formula; case; functional; remark; result
bare Ru(0001); "reaction Ru(cymene)(chd) → C16H21Ru* + H* (by C-H scission; Ru(cymene)(chd) = (1,3-cyclohexadiene)(p-cymene)ruthenium) at a full inhibitor layer of (dimethylamino)trimethylsilane (bound by SiMe3(NMe2) → SiC5H14N* + ½ H2; 1.9 per nm²), 1.57 nm² cell"; r2SCAN+rVV10; "not checked against measurements; the inhibitors move aside, over an unknown barrier"; "transition-state energy (relative to the separated reactants) 0.76 eV; activation barrier (from the adsorbed state) 1.34 eV; shift of the transition-state energy by the inhibitor (inhibited less uninhibited surface, each at its best site) 3.13 eV; reaction energy (from the separated reactants to the adsorbed products) 0.50 eV"
non-crystalline SiO2 with 4.1 surface OH groups per square nanometer; "reaction O-[C3H9Si]* + HfCpCl3 → O-Hf(C5H5)Cl2* + [C3H9Si]Cl (HfCpCl3 = trichloro(cyclopentadienyl)hafnium) at a full inhibitor layer of (dimethylamino)trimethylsilane (bound by SiMe3(NMe2) + H* → SiC3H9* + C2H7N; 2.8 per nm²), cell footprint 1.45 nm²"; HSE06-D3(BJ)//r2SCAN+rVV10; "not checked against measurements; one patch of a glass that a learned potential made; the slab has a lower form"; "transition-state energy (relative to the separated reactants) 1.40 eV; activation barrier (from the adsorbed state) 2.05 eV; reaction energy (from the separated reactants to the adsorbed products) 0.03 eV; reaction energy (from the separated reactants to the separated products) 0.20 eV"